Calculated properties

Rb3Cl2Br (P-3m1) by PBEsol → elastic tensor component C33 21.93 GPa, elastic tensor component C44 12.33 GPa, Poisson's ratio (Hill) 0.285, longitudinal wave velocity of the polycrystalline aggregate 2.920 km/s, transverse wave speed cT in a polycrystalline solid 1.602 km/s, Debye temperature ΘD from the average sound velocity 160.1 K
Ru8Si (I4/mmm) by r2SCAN → elastic tensor component C33 485.7 GPa, elastic tensor component C44 172.5 GPa, Poisson's ratio (Hill) 0.294, longitudinal wave velocity of the polycrystalline aggregate 6.584 km/s, transverse wave speed cT in a polycrystalline solid 3.557 km/s, Debye temperature ΘD from the average sound velocity 496.7 K
PbSnO3 (R-3), on the lattice of CaSnO3 by AM05 → elastic tensor component C33 24.14 GPa, elastic tensor component C44 36.58 GPa, Poisson's ratio (Hill) 0.338, longitudinal wave velocity of the polycrystalline aggregate 3.281 km/s, transverse wave speed cT in a polycrystalline solid 1.623 km/s, Debye temperature ΘD from the average sound velocity 226.8 K
Mo3Al4 (I4/mmm) by r2SCAN → elastic tensor component C33 255.6 GPa, elastic tensor component C44 121.1 GPa, Poisson's ratio (Hill) 0.307
YHf3N4 (P63/mmc) by PBEsol → elastic tensor component C33 448.1 GPa, elastic tensor component C44 175.1 GPa, Poisson's ratio (Hill) 0.231, longitudinal wave velocity of the polycrystalline aggregate 6.277 km/s, transverse wave speed cT in a polycrystalline solid 3.714 km/s, Debye temperature ΘD from the average sound velocity 535.0 K
LaHBrI (P-3m1) by rev-vdW-DF2 → elastic tensor component C33 26.73 GPa, elastic tensor component C44 7.55 GPa, Poisson's ratio (Hill) 0.236
Cu2InGaO4 (R-3m) by HSE06 → elastic tensor component C33 415.9 GPa, elastic tensor component C44 23.10 GPa, Poisson's ratio (Hill) 0.360, longitudinal wave velocity of the polycrystalline aggregate 5.779 km/s, transverse wave speed cT in a polycrystalline solid 2.700 km/s, Debye temperature ΘD from the average sound velocity 391.5 K
HfNi6Ge6 (P6/mmm) by HSE06 → elastic tensor component C33 411.8 GPa, elastic tensor component C44 63.81 GPa, Poisson's ratio (Hill) 0.331, longitudinal wave velocity of the polycrystalline aggregate 5.202 km/s, transverse wave speed cT in a polycrystalline solid 2.613 km/s, Debye temperature ΘD from the average sound velocity 369.2 K
GaAl4N2As3 (I-4m2) by SG4 → elastic tensor component C33 137.8 GPa, elastic tensor component C44 53.75 GPa, Poisson's ratio (Hill) 0.297, theoretical Vickers hardness (Hv, empirical model) 7.453 GPa, longitudinal wave velocity of the polycrystalline aggregate 6.380 km/s, transverse wave speed cT in a polycrystalline solid 3.429 km/s
Sc6C (P-31m) by r2SCAN → elastic tensor component C33 131.1 GPa, elastic tensor component C44 15.80 GPa, Poisson's ratio (Hill) 0.320, longitudinal wave velocity of the polycrystalline aggregate 5.536 km/s, transverse wave speed cT in a polycrystalline solid 2.846 km/s, Debye temperature ΘD from the average sound velocity 336.9 K
Mg3Cu2In2 (R-3m) by PBEsol → elastic tensor component C33 79.56 GPa, elastic tensor component C44 24.87 GPa, Poisson's ratio (Hill) 0.345, longitudinal wave velocity of the polycrystalline aggregate 4.057 km/s, transverse wave speed cT in a polycrystalline solid 1.974 km/s, Debye temperature ΘD from the average sound velocity 248.6 K
Ca7Bi3O2 (I4/mmm), lattice parameters set to Sr7Bi3O2 values by PBEsol → elastic tensor component C33 22.04 GPa, elastic tensor component C44 15.43 GPa, Poisson's ratio (Hill) 0.200, longitudinal wave velocity of the polycrystalline aggregate 2.851 km/s, transverse wave speed cT in a polycrystalline solid 1.745 km/s, Debye temperature ΘD from the average sound velocity 185.8 K
V4InC2As (P-6m2) by PBEsol → elastic tensor component C33 319.3 GPa, elastic tensor component C44 141.1 GPa, Poisson's ratio (Hill) 0.239, longitudinal wave velocity of the polycrystalline aggregate 7.019 km/s, transverse wave speed cT in a polycrystalline solid 4.109 km/s, Debye temperature ΘD from the average sound velocity 588.5 K
MgBi2Te4 (R-3m) by rev-vdW-DF2 → elastic tensor component C33 44.31 GPa, elastic tensor component C44 24.30 GPa, Poisson's ratio (Hill) 0.258, hole effective mass (harmonic mean over directions) 0.224 m_e
CoIr5Si3 (I-4m2) by PBEsol → elastic tensor component C33 430.8 GPa, elastic tensor component C44 42.64 GPa, Poisson's ratio (Hill) 0.377, longitudinal wave velocity of the polycrystalline aggregate 4.938 km/s, transverse wave speed cT in a polycrystalline solid 2.194 km/s, Debye temperature ΘD from the average sound velocity 304.3 K
SrLiP (P63/mmc) by PBEsol → elastic tensor component C33 73.45 GPa, elastic tensor component C44 40.71 GPa, Poisson's ratio (Hill) 0.178, longitudinal wave velocity of the polycrystalline aggregate 5.580 km/s, transverse wave speed cT in a polycrystalline solid 3.492 km/s, Debye temperature ΘD from the average sound velocity 411.3 K
SrCu2PbSb2 (P-3m1) by HSE06 → elastic tensor component C33 63.19 GPa, elastic tensor component C44 30.37 GPa, Poisson's ratio (Hill) 0.256, longitudinal wave velocity of the polycrystalline aggregate 3.612 km/s, transverse wave speed cT in a polycrystalline solid 2.068 km/s, Debye temperature ΘD from the average sound velocity 232.1 K
HfAgSi2 (P4/nmm) by r2SCAN → elastic tensor component C33 169.8 GPa, elastic tensor component C44 81.29 GPa, Poisson's ratio (Hill) 0.256, longitudinal wave velocity of the polycrystalline aggregate 5.182 km/s, transverse wave speed cT in a polycrystalline solid 2.969 km/s, Debye temperature ΘD from the average sound velocity 384.8 K
LiYO2 (P4/nmm) by rev-vdW-DF2 → elastic tensor component C33 236.0 GPa, elastic tensor component C44 5.57 GPa, median energy of optical excitations 8.461 eV, Poisson's ratio (Hill) 0.376
HfS2 (P-3m1), on the lattice of PtS2 by rev-vdW-DF2 → elastic tensor component C33 214.1 GPa, elastic tensor component C44 72.53 GPa, Poisson's ratio (Hill) 0.295
Ta4V5 (I4/mmm) by PBEsol → elastic tensor component C33 286.1 GPa, elastic tensor component C44 36.78 GPa, Poisson's ratio (Hill) 0.389, longitudinal wave velocity of the polycrystalline aggregate 4.686 km/s, transverse wave speed cT in a polycrystalline solid 1.994 km/s, Debye temperature ΘD from the average sound velocity 271.5 K
Ti5WFe4 (P4/mmm), at 4 GPa by r2SCAN → elastic tensor component C33 349.5 GPa, elastic tensor component C44 90.16 GPa, Poisson's ratio (Hill) 0.308, longitudinal wave velocity of the polycrystalline aggregate 6.520 km/s, transverse wave speed cT in a polycrystalline solid 3.433 km/s, Debye temperature ΘD from the average sound velocity 484.6 K
Ba3CaTe4 (P4/mmm) by LDA → elastic tensor component C33 91.06 GPa, elastic tensor component C44 12.22 GPa, Poisson's ratio (Hill) 0.267, longitudinal wave velocity of the polycrystalline aggregate 3.491 km/s, transverse wave speed cT in a polycrystalline solid 1.969 km/s, Debye temperature ΘD from the average sound velocity 193.3 K
LiAgAlGaS4 (I-4) by PBEsol → elastic tensor component C33 75.03 GPa, elastic tensor component C44 30.87 GPa, Poisson's ratio (Hill) 0.332, longitudinal wave velocity of the polycrystalline aggregate 5.013 km/s, transverse wave speed cT in a polycrystalline solid 2.512 km/s, Debye temperature ΘD from the average sound velocity 307.8 K